Simulation summary

hexagonal Mo2Se8TaW (P-6m2, No. 187), neutral W-on-Mo antisite defect (W_Mo), 36-atom supercell, elemental reference states
functional: DFT-LDA
remark: doubtful: it includes the strain energy of another functional's geometry
ΔEf: 0.47 eV

TaNbO5 (P21/m), neutral O vacancy (site 3 of 4), 28-atom cell, from the pure elements
functional: SevenNet-l3i5 (machine-learned potential)
ΔEf: 5.74 eV

trigonal MoS3TeTi (P3m1, No. 156), neutral Te-on-Mo antisite defect (Te_Mo), 24-atom supercell, elemental reference states
functional: r2SCAN meta-GGA
remark: doubtful: it includes the strain energy of another functional's geometry
ΔEf: 5.22 eV

cotunnite-type CaH2 (Pnma, No. 62), neutral Ca vacancy (V_Ca), 24-atom simulation cell, Ca-rich chemical potentials
functional: DFT (PBE)
ΔEf: 3.60 eV

HfTi3O8 (C222), neutral Xe interstitial, 36-atom cell, from the pure elements
functional: MACE-MPA-0 (machine-learned potential)
ΔEf: 7.76 eV

monoclinic HfS8Sn2Ti (C2/m, No. 12), neutral S vacancy (V_S) (next to 2 Sn and 1 Ti), 24-atom supercell, elemental reference states
functional: PW91
remark: doubtful: it includes the strain energy of another functional's geometry
ΔEf: 0.85 eV

hexagonal MoNbTe4 (P-6m2, No. 187), neutral Te vacancy (V_Te) (next to 3 Nb), 24-atom supercell, elemental reference states
functional: SevenNet-0 (machine-learned potential)
remark: doubtful: it includes the strain energy of another functional's geometry
ΔEf: 1.58 eV

orthorhombic GeLi4O4 (Cmcm, No. 63), neutral Li vacancy (V_Li) (site 1 of 2), 36-atom supercell, elemental reference states
functional: SevenNet-l3i5 (machine-learned potential)
ΔEf: 3.67 eV